Computed values

When wurtzite Zn0.67Mg0.33O with Li on 8.33% of the cation sites and compensating vacancies on 4.17% of the O sites (stress-free, one quasi-random Zn28Mg16Li4O46 cell, uniform polarization reversal through the layered hexagonal structure) is calculated with r2SCAN (remark: the same calculation in r2SCAN+rVV10 missed its lab check; real films switch at far lower fields), the intrinsic switching field from the maximum slope of the energy path, forward is 11.3 MV/cm and the ideal coercive field from the steepest point of the switching energy profile, backward is 9.5 MV/cm. When HfO2 (polar orthorhombic Pca2₁) doped with Ba on 6.25% of the cation sublattice and charge-balanced by vacancies on 3.12% of O sites ((001) film at 0% biaxial strain, one quasi-random Hf30Ba2O62 cell, uniform polarization reversal with oxygen crossing the cation planes, through Pbcm) is calculated with r2SCAN (remark: the same calculation in r2SCAN+rVV10 missed its lab check; real films switch at far lower fields), the intrinsic switching field from the maximum slope of the energy path, forward is 18.5 MV/cm and the ideal coercive field from the steepest point of the switching energy profile, backward is 18.3 MV/cm.